Crystal	Case	Functional	Remark	Result
Si3N4 (amorphous, surface NH2: 4.3 nm⁻², surface NH: 4.3 nm⁻²)	etch step (*N)2(*NH)Si(OH) + H2O(g) → (*N)2Si(OH)2···*NH2 (H2O adding across the Si-N back bond (to *NH)), at the Si initially bonded to O (1.64 Å) and three N (1.71, 1.79 and 1.86 Å), 1.16 nm² cell	r2SCAN+rVV10	one patch of a glass that a learned potential made; one site of one small amorphous model; the surface is metastable, as it has a lower form	zero-point energy correction to the adsorption energy prior to reaction 0.11 eV
(11-20) face of 4H-SiC terminated by hydrogen	reaction SiH4(g) + H* → SiH3* + H2(g) (exchange with a surface group; the molecule's Si atom gives one of its own H atoms to the leaving group, and takes the surface's) at a surface Si atom, A_cell = 1.07 nm²	r2SCAN+rVV10	-	ZPE correction to the pre-reaction adsorption energy 0.03 eV; ΔZPVE from isolated reactants to isolated products -0.12 eV
(110)-oriented silicon in which every top surface atom carries one H atom	etch step (*Si)(*SiH)2SiH + H2O2(g) → (*Si)(*SiH)2Si(OH) + H2O(g) (H2O2 replacing H), A_cell = 1.25 nm²	r2SCAN+rVV10	-	zero-point energy correction to the adsorption energy prior to reaction 0.03 eV; zero-point correction ΔE_ZPE to the energy of reaction from isolated reactants to isolated products 0.02 eV
hydroxylated monoclinic HfO2(-111), with 2.3 terminal OH, 2.3 bridging OH and 2.3 H2O per nm²	reaction O-H* + Si2Cl6 → O-Si(SiCl3)Cl2* + HCl (first ligand exchange; SiCl3 = trichlorosilyl), A_cell = 1.31 nm²	r2SCAN+rVV10	includes a rearrangement of the surface; other bonds change too	ZPE correction to the pre-reaction adsorption energy 0.03 eV
α-cristobalite SiO2(101) with a single-silanol density of 4.9 nm⁻²	reaction O-Al(iBu)2* + H → O-Al(iBu)* + isobutane (ligand's removal by a hydrogen atom; following O-H* + Al(iBu)3 → O-Al(iBu)2* + isobutane; the grafted Al is bonded to one O and one OH of the surface), A_cell = 1.63 nm²	r2SCAN+rVV10	no other adsorption site was searched	ZPE correction to the pre-reaction adsorption energy 0.01 eV
otherwise clean AlN(11-20) surface	reaction H2(g) + Cl* → H* + HCl(g) (exchange with a surface group; the molecule's H atom bonds to the surface group's Cl atom, and the rest of the molecule stays on the surface) at a surface Al atom, H adsorbed on a neighboring N atom, simulation cell of 1.07 nm²	r2SCAN+rVV10	-	ZPE correction to the pre-reaction adsorption energy 0.12 eV; ΔZPVE from isolated reactants to isolated products 0.07 eV
α-phase Al2O3(0001) surface after hydroxylation, with an areal density of bridging OH of 15.3 nm⁻²	reaction O-H* + Ni(iPr-amd)2 → O-Ni(iPr-amd)* + HiPr-amd (first ligand exchange; iPr-amd = N,N'-diisopropylacetamidinato), in-plane supercell area 1.37 nm²	r2SCAN+rVV10	-	ZPE correction to the adsorption energy of the unreacted adsorbed state 0.02 eV; difference in zero-point energy between the separated products and the separated reactants (products minus reactants) 0.02 eV